Simulation summary

gas-phase reaction [BH2(NEtMe)]2 → 2 BH2(NEtMe) by r²SCAN-D4//PBE0-D3(BJ) (remark: not checked against measurements) → reaction enthalpy for dissociation at 298 K 78.4 kJ mol⁻¹